First-principles data

crystal	system	functional	remark	magnetic moment of the Co solute [μB]
hcp Ru (10-12)[1-210] symmetrical tilt grain boundary containing Co	taking the place of ruthenium atoms, 1.46 solute atoms per square nanometre	LDA	the functionals differ on the solute's moment	0.00
Co impurity at the bcc W Σ9 (114)[1-10] symmetric tilt GB	taking the place of tungsten atoms, 1.17 solute atoms per square nanometre	PBEsol	the functionals differ on the solute's moment	0.00
Co at the Σ3(111)[1-10] coherent twin boundary in fcc Cu	taking the place of copper atoms, 6.02 solute atoms per square nanometre	PBEsol	the solute's site lies off the boundary plane	1.28
Co substituting for Si at the Σ3 (112)[1-10] symmetric tilt grain boundary in fluorite CoSi2	0.96 solute atoms/nm²	LDA	the functionals differ on the solute's moment	0.46
cobalt on the Al sublattice at the Σ3 (112)[1-10] symmetric tilt grain boundary in NiAl with the CsCl structure	4.98 solute atoms/nm²	LDA	the solute changed the boundary's structure; the functionals differ on the solute's moment	0.00
cobalt on the Al sublattice at the Σ3 (112)[1-10] symmetric tilt grain boundary in RuAl with the CsCl structure	2.29 solute atoms/nm²	r2SCAN	the functionals differ on the solute's moment	1.89
Co at the Σ5 (210)[001] symmetric tilt grain boundary of Rh (fcc)	taking the place of rhodium atoms, 6.19 solute atoms per square nanometre	LDA	-	1.48
θ-CuAl₂ symmetric tilt grain boundary (101)[010] with substitutional Co on Al sites	1.08 solute atoms/nm²	r2SCAN	a lower structure of the clean boundary exists; the functionals differ on the solute's moment	0.42